Calculated properties

Mn3CrAl2B4 [Cm, monoclinic] by r2SCAN (remark: doubtful) => energy relative to the composition-weighted average of Mn2AlB2 and Cr2AlB2 in their Cmmm forms -5.881 meV atom⁻¹
MnCrAlB2 [C2/m, monoclinic] by WC (remark: doubtful: it includes the strain energy of another functional's geometry) => energy relative to the composition-weighted average of Mn2AlB2 and Cr2AlB2 in their Cmmm forms -11.33 meV atom⁻¹